First-principles data

## YPd2Zn4 (P4_2/mnm, no. 136), (1 0 0)-oriented surface, d_slab = 11.0 Å
DFT (r2SCAN) results
specific surface energy: 1.57 J m⁻²